DFT results

HfNiGe2 (Pmc21), +1.5% (001) biaxial strain, out-of-plane dimension fixed by GGA-PBE → average nearest-neighbor distance ⟨d_NN⟩ 2.523 Å, shortest center-to-vertex distance in the Ni coordination polyhedron 2.424 Å, distance from Ni to its farthest first-shell neighbor 2.574 Å
PbFCl-type BaFCl, +2.4% (001) biaxial strain, out-of-plane dimension fixed by GGA-PBE → average nearest-neighbor distance ⟨d_NN⟩ 2.893 Å, shortest center-to-vertex distance in the Ba coordination polyhedron 2.703 Å, distance from Ba to its farthest first-shell neighbor 2.703 Å
CdSnO3 (Cm), +2% (100) biaxial strain, out-of-plane dimension fixed by GGA-PBE → average nearest-neighbor distance ⟨d_NN⟩ 2.141 Å, shortest center-to-vertex distance in the Cd coordination polyhedron 2.272 Å, distance from Cd to its farthest first-shell neighbor 2.341 Å
In3SbSe6, nanosheet, keeping the Bi3SbSe6 lattice by LDA → average nearest-neighbor distance ⟨d_NN⟩ 2.664 Å, thickness d from the bottommost to the topmost atom 6.477 Å, average of the 6 shortest interatomic distances from the In site 2.822 Å
NiCu5 (R-3m), keeping the PtCu5 lattice by GGA-PBE → average nearest-neighbor distance ⟨d_NN⟩ 2.447 Å, average of the 8 shortest interatomic distances from the Ni site 2.450 Å
Ge2HfN4 (Cc), +1.5% biaxial strain in the (100) plane, other dimensions held by GGA-PBEsol → average nearest-neighbor distance ⟨d_NN⟩ 1.869 Å, shortest center-to-vertex distance in the N coordination polyhedron 1.797 Å, distance from N to its farthest first-shell neighbor 2.082 Å
MgCuSe2 (P3m1), +4.5% [11-20]/[0001] shear strain by GGA-PBE → average nearest-neighbor distance ⟨d_NN⟩ 2.461 Å, shortest center-to-vertex distance in the Se coordination polyhedron 2.436 Å, distance from Se to its farthest first-shell neighbor 2.625 Å
SrMg2CaH8 (P-3m1), keeping the SrMg2FeH8 lattice by GGA-PBE → average nearest-neighbor distance ⟨d_NN⟩ 1.940 Å, average of the 6 shortest interatomic distances from the Ca site 2.036 Å